First-principles data

N₂ adsorbed on CO-precovered Ir(111) with 7.8 CO per nm², in-plane cell area 1.03 nm² by rev-vdW-DF2 => smallest bond length between N of the adsorbate and Ir of the surface 1.95 angstrom, r(N–N) within the adsorbate 1.12 angstrom
amorphous Ga-Zn-O with Ga:Zn = 5:1, interstitial H (charge -1; with two electrons trapped on metals) by r²SCAN (remark: not checked against measurements; a learned potential made the glass; without the cell's charged background, about 0.2 eV higher per unit of positive charge; with the core hole its sign may differ; some sites may ionize in a larger cell; some sites aren't minima in HSE06; most sites include a lasting rearrangement of the glass) => defect-induced change in the average initial-state 1s binding energy of the same non-hydroxyl oxygen atoms within 4 Å of the defect (mean across 36 sites) -0.07 eV, minimum over 36 defect sites of the mean initial-state O 1s core-level binding-energy shift of non-hydroxyl O atoms within 4 Å of the defect, relative to the same atoms without the defect -0.33 eV, defect-induced change in the average initial-state 1s binding energy of the same non-hydroxyl oxygen atoms within 4 Å of the defect (maximum across 36 sites) 0.15 eV
amorphous In-Zn oxide (In:Zn = 2:1), O atom (bonded to 2 In and 2 Zn; 3.20 Å from the defect) at two interstitial H from a split H2 (charge 0; as one H on metal and a hydroxyl; the metals nearest to either H are Zn at 1.8 Å, In at 2.0 Å, Zn at 2.5 Å, In at 2.6 Å and In at 2.6 Å) by r²SCAN (remark: not checked against measurements; a learned potential made the glass; with the core hole its sign may differ) => initial-state chemical shift of the O 1s binding energy from its mean in the defect-free film 0.29 eV, ΔE_B(O 1s, initial state) with respect to the same site in the defect-free cell 0.00 eV
zinc blende GaN co-doped with 4.17% Ca and 4.17% Ge on the cation sites, unstressed, disorder represented by a single Ga₄₄Ca₂Ge₂N₄₈ quasirandom cell by LDA (remark: not checked against measurements) => total energy difference with respect to the wurtzite phase 24.9 meV per formula unit
regular Si-O bond adjacent to the HfSiO₄/Si(001) interface, 0.1 Å into the Si from interface 1, the upper (001) face of Si against HfSiO4, total charge 0, reaction: Si-O + HF → Si-F + H-O by HISS + transition-state theory with a kT/h prefactor (remark: one path at one site in one model; an end point may not be fully relaxed; more than one step, with one saddle converged; not checked against measurements) => lg(k_f/s⁻¹), ZPE-corrected, at 125 °C -9.5, lg(k_f/s⁻¹), ZPE-corrected, at 400 °C -0.1
amorphous phase of In-Ga-Zn-O with 3:2:1 cation stoichiometry, O atom (neighbours Ga at 1.88 Å (which has 5 O), Zn at 1.98 Å (4 O), In at 2.12 Å (6 O), Ga at 2.22 Å (5 O)), defect-free quenched configuration #4, spectral broadening 1 eV, measured ZnO peak used as the energy calibration standard by LAK with a full core hole on r2SCAN geometries (remark: not checked against measurements; a learned potential made the glass) => O K-edge absorption intensity at the top of peak 1 of 3 (as a cross section) 1.17 Mb, O K-edge XAS peak cross-section (peak 2 of 3) 0.80 Mb, O K-edge XANES intensity at the top of peak 3 of 3 (as a cross section) 0.52 Mb
amorphous SiO2 with 4.1 OH per nm², reaction O-H* + O-Mn(C5H5)* → (O)2Mn* + CpH (later ligand exchange; following O-H* + MnCp2 → O-Mn(C5H5)* + CpH; the grafted Mn is bonded to one O and one OH of the surface), 1.45 nm² cell by HSE06-D3(BJ)//r2SCAN+rVV10 (remark: not checked against measurements; one patch of a glass that a learned potential made) => reaction energy including product desorption 1.37 eV, reaction energy to the adsorbed products, before desorption 0.15 eV, energy required to desorb the gaseous product 1.22 eV
cubic GaAs, vacancy–B complex (V_As–B_Ga), spin-polarized, total moment 0 μB at charge state +1 and 1 μB at charge state 0, not the lowest-energy structure but a metastable one at charge state 0 by HISS (remark: such values missed their lab check) => emission linewidth at 0 K for electron capture by the +1 charge state 0.12 eV, spectral width of the emission at T = 0 K (h⁺ capture, initial q = 0) 0.19 eV
the aqueous equilibrium [Ir(H2O)6]³⁺ + C2H3N3 ⇌ [Ir(C2H3N3)(H2O)5]³⁺ + H2O, ligand, in any protonation state: 1,2,4-triazole by PBE0-D3(BJ)/SMD//B3LYP-D4 with 12 explicit outer waters (remark: the same calculation in ωB97M-V/SMD missed its lab check; the method's mean absolute error on like measurements is 3.3 log units) => log K for binding at 25 °C 11.7
alpha-Al₂O₃ (space group R3̄c), substitutional Pt on the Al site (Pt_Al), energetically preferred configuration in each charge state by HSE06 (remark: not checked against measurements) => charge-state +1 relaxation volume, Fermi level pinned to the valence band edge 6.5 Å^3, defect relaxation volume in charge state +1 at E_F = E_CBM 14.7 Å^3, ∂E^f/∂ε_biax, (001) plane, tensile ε > 0, q = +1, E_F = VBM -87 meV/%, strain sensitivity of the charged-state formation energy at the VBM, q = +1, uniaxial tensile stress along [100], signed per unit tensile strain -31 meV/%
S-adsorbed Ge(100) (θ = 12.5 S/nm², clean starting surface: p(2×2), buckled dimers), reaction 1/2 S2(g) → S(surface), surface area of 1.28 nm² per cell by rev-vdW-DF2//r2SCAN+rVV10 (remark: r2SCAN+rVV10 missed its lab check on metals; a rebuilt layer, which a real surface needn't reach) => average ΔE of reaction over the coverage range from zero to the present coverage -1.45 eV, mean differential reaction energy over the coverage step from 9.4 per nm² to this coverage -1.11 eV
the reaction SiClCH3* → SiCH3* + Cl* on Si-terminated Mo5Si3(110) by r2SCAN+rVV10//rev-vdW-DF2 (remark: the same calculation in rev-vdW-DF2 missed its lab check) => activation barrier relative to the adsorbed reactant 0.80 eV
amorphous phase of In-Ga-Zn-O with 2:1:2 cation stoichiometry, metal atom (of those within 4 Å) whose 1s level changes most at an O vacancy (charge +2) by LAK on r2SCAN geometries (remark: such values missed their lab check; a learned potential made the glass; some sites include a lasting rearrangement of the glass) => arithmetic mean of the unsigned ⁷¹Ga quadrupole couplings C_Q (eQV_zz/h) at 4 such gallium sites 22.7 MHz, ⁷¹Ga nuclear quadrupole coupling constant C_Q (smallest absolute value, 4 sites with Ga in that position) 18.0 MHz, upper end of the range of unsigned ⁷¹Ga quadrupole couplings C_Q at 4 such gallium sites 35.0 MHz, 1σ width of the distribution of ⁷¹Ga quadrupolar coupling magnitudes C_Q over 4 sites where that atom is gallium 8.2 MHz
amorphous In-Zn-O with In:Zn = 1:5, Zn atom (bonded to 4 O; to 5 O without the defect; 2.28 Å from the defect) at interstitial H (charge +1; as a hydroxyl; nearest metals Zn at 2.3 Å, Zn at 2.4 Å, Zn at 2.8 Å, Zn at 2.8 Å and Zn at 2.8 Å) by LAK on r2SCAN geometries (remark: such values missed their lab check; a learned potential made the glass) => ⁶⁷Zn NMR quadrupolar coupling parameter C_Q 27.4 MHz
step CH₃CH(CH₃)OH* → CH₃C(CH₃)OH* + H* on COD-precovered Ru(0001) (1.3 COD/nm²), 1.59 nm² cell, cod: 1,5-cyclooctadiene by r2SCAN+rVV10//rev-vdW-DF2 (remark: the same calculation in rev-vdW-DF2 missed its lab check on clean surfaces' barriers; the clean surface's cell may differ in width) => E_TS(covered) − E_TS(clean), both relative to the gas phase 0.22 eV
CuInP2S6-type monolayer of CuGaP2Se6 at the transition state of uniform polarization reversal, the polar form is taken with its dipole pointing up, doped by two symmetric gates, carriers at 300 K, atoms held fixed by r2SCAN+rVV10 (remark: not checked against measurements) => electronic free energy relative to its polar form with 10×10¹³ holes per cm² -73.88 meV per 10-atom cell, electronic free energy relative to its polar form with 3×10¹³ holes per cm² 35.47 meV per 10-atom cell, electronic free energy relative to its polar form with 1×10¹³ holes per cm² 71.23 meV per 10-atom cell, electronic free energy relative to its polar form with no carriers 89.82 meV per 10-atom cell, electronic free energy relative to its polar form with 1×10¹³ electrons per cm² 90.09 meV per 10-atom cell, electronic free energy relative to its polar form with 3×10¹³ electrons per cm² 86.83 meV per 10-atom cell
electron-induced ion-pair dissociation of gaseous Cr(CO)₄(N₂) into CO⁺ and Cr(CO)₃(N₂)⁻ by B2GP-PLYP-D3(BJ)//ωB97X-D3(BJ) (remark: not checked against measurements; the double hybrid and the other functionals disagree; spin-contaminated) => thermodynamic threshold energy at 0 K 15.34 eV
Ti(CH₃)Cl₃* + SiH₃* → Ti(CH₃)Cl₂* + SiH₃Cl* on Si/Ti-terminated C54-phase TiSi₂(131), indexed in the a < b < c setting by harmonic transition-state theory on rev-vdW-DF2 (remark: this method missed its lab check on barriers; the barrier may be too low, as DFT didn't follow the whole path) => log10 of the forward rate constant in s⁻¹ at 200 °C, per site at unit coverages -3.2, log10 of the forward rate constant in s⁻¹ at 300 °C, per site at unit coverages -0.3, log10 of the forward rate constant in s⁻¹ at 400 °C, per site at unit coverages 1.8, log10 of the backward rate constant in site⁻¹ s⁻¹ at 300 °C and unit coverages 0.3
hexagonal La₂O₃, substitutional Fe on the La site (Fe_La), spin magnetic moments of 4 and 3 μB in charge states -1 and -2, respectively by HISS + one-dimensional multiphonon theory with HSE06 coupling (remark: it has rearranged away from the named sites; a lower electronic state was found; the carrier changes its orbital on the way; a real capture probably passes through an excited state; one vibration describes it poorly; from an extrapolated curve; such values missed their lab check badly, and real capture can be far faster) => direct NMP electron capture cross section, 300 K, charge state -1 7e-19 cm²
clean Pt(111) single-crystal surface, ordered monolayer of the thiol C6H5F9S (R-SH → RS* + ½ H2, R = 1H,1H,2H,2H-perfluorohexyl) by BEEF-vdW on rev-vdW-DF2 geometries (remark: this kind of calculation missed its lab check) => surface coverage that minimizes the energy per molecule (out of 2.5, 3 and 3.75) 2.50 molecules/nm²
Mo (space group Im-3m), dissolved Bi by RPBE on r2SCAN geometries (remark: the same calculation in r2SCAN missed its lab check on differences between solutes) => activation energy for vacancy-mediated diffusion at equilibrium, referenced to the most stable site 3.61 eV
bare (110) surface of NiAl, ordered monolayer of the carboxylic acid C7H5F9O2 (R-COOH → RCOO* + ½ H2, R = 1H,1H,2H,2H-perfluorohexyl), molecular coverage 2.89 nm⁻², 1 per periodic cell by optB88-vdW on rev-vdW-DF2 geometries (remark: not checked against measurements; noisy by about 0.05 eV) => bare-substrate work function 4.89 eV
amorphous phase of In-Ga-Zn-O with 3:1:1 cation stoichiometry, O atom (bonded to 3 In and 1 Zn at 1.95 to 2.28 Å), pristine structure from quench run 6 by r2SCAN with semicore states (remark: such values missed their lab check; a learned potential made the glass) => ¹⁷O quadrupolar coupling constant C_Q 2.33 MHz
TS1 structure for attack of HF on Si(GeH₃)(OH)₂-GeH₃ (a molecular model of SiGe) leading to Si–Ge cleavage in water, 1 further explicit water, etchant at 1 mol/L, associative path; at this point: Si-F forms and 2 H transfers by B3LYP-D4/C-PCM => silicon–germanium separation along the bond to the leaving group 2.392 angstrom, imaginary frequency magnitude 141 1/cm, forming Si–F bond distance 1.949 angstrom, bond angle between the attacking and departing groups 83 deg